We ran DFT (r2SCAN) on the (111) surface of C15 HfZn2 (Fd-3m) (ending in Hf over Zn) and found that its work function is 3.71 eV.
When a (101)-oriented surface of Au2 Sr1 (Imma) (terminated by Sr over 2 Au) is calculated with DFT (r2SCAN), the work function is 2.20 eV.
When a (010)-oriented surface of Ca2 Pd2 Si1 (Fdd2) (terminated by Si over Ca) is calculated with DFT (r2SCAN), the work function is 3.56 eV.
When a (111)-oriented surface of thiospinel CuCo₂S₄ (terminated by Cu over 3 S) is calculated with DFT (r2SCAN), the work function is 5.94 eV.